When CO2 adsorbed on fluorinated β-Ga2O3(010), with 2.9 terminal F and 8.7 bridging F per nm² (coverage 0.73 per nm², intact) is calculated with RPBE-D3//r²SCAN+rVV10 (remark: not checked against measurements; the surface is metastable, as it has a lower form), the ΔE_ads (negative means binding) is -0.25 eV. We ran PBEsol + Landauer transport on Cu substituting for Co at the Σ5 (310)[001] symmetric tilt grain boundary in fluorite CoSi2 (1.12 at/nm² of solute) (remark: the same calculation in r2SCAN missed its lab check on pure metals' clean boundaries; a lower structure may exist; may not be converged) and found that its change in specific resistance relative to the clean grain boundary is 0.030 fΩ m², its ASR (area-specific resistance) is 2.26 fΩ m², its average probability of electron reflection is 64.6 % and its ballistic Landauer conductance per unit area is 0.2860 ×10¹⁵ S/m². We ran r²SCAN on K_i at the 30° Shockley partial in silicon in No. 227 (Burgers vector 1/6⟨112⟩, line along ⟨110⟩, glide plane (111), core structure: glide set, with its core atoms paired along the line, one defect per 15.4 Å of line) (remark: not checked against measurements) and found that its Fermi level above the bulk VBM at which the defect in the bulk changes between charge states +1 and -1 is 0.56 eV. When the Cd + Sb system (two neutral atoms in free space) (energetically most favorable electronic state identified) is calculated with scalar-relativistic r²SCAN, the HOMO energy at 2.4 Å is -4.33 eV, the HOMO energy at 2.6 Å is -4.43 eV and the HOMO energy at 2.8 Å is -4.58 eV. We ran PBE0-D3(BJ)//ωB97X-D3(BJ) on the LaCl2(OH2) + Cl channel of gas-phase LaCl3(OH2) dissociation (remark: not checked against measurements) and found that its bond dissociation energy at 0 K is 5.45 eV. We ran HSE on the point defect V(In) in bixbyite indium oxide in No. 206 (charge +1, spin 1, on the In site with 6 O at a mean 2.19 Å, about C1 symmetry, nucleus: In with 6 O at 2.11 to 2.23 Å, 2.18 Å from the atom with the most spin) (remark: a lower, rearranged state exists; the state is in doubt; the isotropic part lacks core polarization) and found that its A(¹¹⁵In) principal value (smallest in magnitude) is -40.8 MHz, its principal ¹¹⁵In hyperfine coupling constant of intermediate magnitude is -41.9 MHz and its largest-magnitude principal value of the ¹¹⁵In hyperfine tensor is -44.2 MHz. When an unsupported 5-cation-layer HfO2 (100) slab cleaved from the antipolar Pbca phase (Miller indices referred to a 10.0 × 5.2 × 5.0 Å cell, clean surface) is calculated with r²SCAN+rVV10 (remark: not checked against measurements), the surface energy γ (mean of both faces) is 2.5 J/m^2, the ΔE vs. bulk monoclinic (P21/c) is 829.5 meV per cation, the parent bulk phase energy with the monoclinic (P21/c) bulk set to zero is 24.0 meV per cation and the vacuum-level difference ΔE_vac between the two sides (absolute value) is 0.23 eV. When an O atom (bonded to 1 In and 3 Zn at 1.94 to 2.08 Å) in amorphous InGaZnO_x (In/Ga/Zn molar ratio 1/3/6) (sample 2, generated by quenching, no defect introduced) is calculated with HSE06 on r²SCAN geometries (remark: such values missed their lab check; a learned potential made the glass), the C_Q (e²qQ/h) of ¹⁷O is 1.44 MHz.